DFT results

compound	symmetry	functional	formation energy [eV/atom]
CaMgTe4	P21/c	PET-OMAD-S (machine-learned potential)	-0.77